Computed values

* La on Ti's site in a stack of amorphous HfO2 between TiN(001) electrodes, 0.7 Å from the electrode's outer plane at interface 1, at a site bonded to 5 N + 1 O, 8.6×10¹³ per cm²: PBEsol (remark: one site in one model; not checked against measurements) E^f(E_F = E_F,electrode) with μ_La from dhcp La and μ_Ti from hcp Ti 1.63 eV
* F on O's site in a stack of monoclinic HfO2(001) between Ti3AlC(001) electrodes, 5.4 Å from the electrode's outer plane at interface 1, in the monoclinic HfO2, at a site bonded to 3 Hf, 7.5×10¹³ per cm²: r2SCAN (remark: one site in one model; not checked against measurements) E_form (E_F = electrode Fermi level, μ referenced to molecular F2 and O2) 1.00 eV
* substitutional La_Hf in an a-HfO2/a-SiO2 stack between TiN(001) electrodes with an O excess of 1.7 nm⁻², 8.7 Å from the electrode's outer plane at interface 1 (with the amorphous HfO2) and 3.5 Å from the boundary between the oxides, in the amorphous HfO2, at a site bonded to 7 O, 8.6×10¹³ per cm²: r2SCAN (remark: one site in one model; includes a wider rearrangement of the stack; a lone defect's would differ; not checked against measurements) E^f(E_F = E_F,electrode) with μ_La from dhcp La and μ_Hf from hcp Hf -0.25 eV
* C on O's site in a stack of amorphous HfO2 between Ru(0001) electrodes, within the amorphous HfO2 layer, d = 9.2 Å from the electrode's outermost plane, interface 1, 3 Hf neighbours, 10.5×10¹³ cm^-2: LAK (remark: one site in one model; includes a wider rearrangement of the stack; a lone defect's would differ; far spins add noise; not checked against measurements) formation energy for an electron chemical potential equal to the electrode Fermi level, using graphite and gas-phase O2 molecules as references 7.36 eV